## tetragonal AgThPO in P4/nmm, holes
r2SCAN + SOC results
remark: The undoped crystal's own electrons and holes change the coefficient by 10 μV/K or more up to 10¹⁸ per cm³ at 300 K, up to 10¹⁹ at 600 K and up to 10¹⁹ at 900 K, and the second set's often at heavier doping and lower temperature too. Those values hang on the gap, and on giving electrons and holes the same relaxation time. r2SCAN usually makes a gap too narrow. HSE06 gives these bands a gap of 0.30 eV
(PF/τ)_max (300 K): 3.8 ×10¹⁰ W/(m K² s)
(PF/τ)_max (600 K): 12 ×10¹⁰ W/(m K² s)
(PF/τ)_max (900 K): 23 ×10¹⁰ W/(m K² s)

## rhombohedral Sc<sub>4</sub>Ba<sub>3</sub>O<sub>9</sub> in R-3m, holes
HSE06 + SOC results
(PF/τ)_max (300 K): 6.8 ×10¹⁰ W/(m K² s)
(PF/τ)_max (600 K): 21 ×10¹⁰ W/(m K² s)
(PF/τ)_max (900 K): 33 ×10¹⁰ W/(m K² s)

## rhombohedral HoRbSe<sub>2</sub> in R-3m, negative charge carriers (e⁻)
r2SCAN + SOC results
(PF/τ)_max (300 K): 12 ×10¹⁰ W/(m K² s)
(PF/τ)_max (600 K): 34 ×10¹⁰ W/(m K² s)
(PF/τ)_max (900 K): 61 ×10¹⁰ W/(m K² s)

## B2 OsHf, holes
HSE06 + SOC results
(PF/τ)_max (300 K): 1.5 ×10¹⁰ W/(m K² s)
(PF/τ)_max (600 K): 5.4 ×10¹⁰ W/(m K² s)
(PF/τ)_max (900 K): 12 ×10¹⁰ W/(m K² s)